Calculated properties

hybrid DFT (HSE06) predicts that orthorhombic In<sub>2</sub>Te (Cmcm) has a bandgap calculated with spin–orbit coupling (SOC) of 0.00 eV.
DFT (r2SCAN) predicts that LiYMo3O8 (P3m1) has a paramagnetic Curie temperature θ<sub>p</sub> of -794 K.
hybrid DFT (HSE06) predicts that tetragonal Pd<sub>5</sub>InBi (P4/mmm) has a calculated band gap of 0.00 eV.
r2SCAN+rVV10 gives monoclinic Ba<sub>4</sub>IrPt (C2/c) a density of states at the Fermi level with spin-orbit coupling of 0.63 per eV per atom.
DFT (r2SCAN) gives YMg5Ni2 (Immm) a cell volume per atom of 19.7 A^3/atom.
hybrid DFT (HSE06) gives tetragonal CuAlSiSe<sub>4</sub> (I-4) a calculated smallest valence-to-conduction band separation at the same k-point of 3.18 eV and a bandgap calculated with spin–orbit coupling (SOC) of 3.11 eV.
DFT (r2SCAN) gives orthorhombic ScHf<sub>2</sub>CuAu<sub>2</sub>Zn<sub>3</sub> (Amm2) an elastic stiffness C11 of 128 GPa, an elastic stiffness C12 of 124 GPa, an elastic stiffness C13 of 124 GPa, an elastic stiffness C22 of 186 GPa, an elastic stiffness C23 of 89.6 GPa and an elastic stiffness C33 of 193 GPa.
DFT (r2SCAN) predicts that orthorhombic LaGe (Pnma) has a theoretical density of 6.51 g cm⁻³.